C2 Si1 Zr1 (R3m, No. 160) | PBEsol+SOC | computed smallest direct gap: 0.934 eV
cubic AlAs, under uniaxial strain of -1.5% in the [110] direction | HSE06@PBE | computed smallest direct gap: 2.739 eV; vs observed: unstrained AlAs (F-43m): smallest direct gap 3.1 eV
ZnO (F-43m) | LDA | computed smallest direct gap: 0.633 eV; vs observed: band gap 3.27 eV (zinc blende)